First-principles data

When initially bare anatase TiO2(101), after replacing 3.4 O per nm² by 2 F each (1.16 nm² cell) is calculated with r2SCAN+rVV10 (remark: from a provisional projection), the mean F-Ti ICOHP for added F bonded to 1 Ti is -6.41 eV and the avg. F-Ti bond order from ICOBI, added F on 1 Ti is 0.97.